Aurivillius-phase SrBi2Ta2O9 (Cmc21), Gd on Sr's site, in the growth that favours it most, with chemical potentials relative to the elements of -6.62 eV for Gd and -5.08 eV for Sr by r2SCAN with HSE06 band edges + a hydrogenic model with r2SCAN's band mass (remark: the guest's 4f shell is frozen; not checked against measurements) => formation energy at the VBM for charge state 0 1.31 eV